{"compound": "elementary step SiI2CH2CHCH2* → CH2CHCH2* + SiI2* on CoSi2(110) with mixed Co/Si termination", "method": "optB88-vdW//rev-vdW-DF2", "remark": "the same calculation in rev-vdW-DF2 missed its lab check; no saddle, and the path may rise further", "energy barrier of the proposed pathway from the adsorbed reactant [eV]": 1.02}
{"compound": "thermal ALD of ZrSi2 on Si-terminated ZrSi2(021) (axes c < a < b) from Zr(N(CH3)2)3Cp, then SiHCl3, then H2", "system": "doses: 10 Pa for 2 s then 100 Pa for 10 s then 100 Pa for 10 s, with 5 s purges", "method": "a mean-field microkinetic model on optB88-vdW//rev-vdW-DF2 (worse than guessing on published processes)", "remark": "this model missed its lab check; the model has no sink for the precursor's carbon, so any that stays limits growth; some by-products' volatility is assumed; saturation is unsure, as dense layers rebuild the surface; no growth of ZrSi2, with solid SiC favoured; that may be false, as this functional puts deposition too far uphill", "net growth per cycle (GPC) of Si at 200 °C [atoms/nm²]": -0.052, "net growth per cycle (GPC) of Zr at 200 °C [atoms/nm²]": 0.00}